DFT results

Calculations on a single Ga atom adsorbed on the H-passivated Si(100)-2×1 surface with one H per dimer atom with r²SCAN+rVV10 (remark: this method missed its lab check on metal adatoms) yield an adatom binding energy relative to the free atom (negative = bound) of -1.134 eV.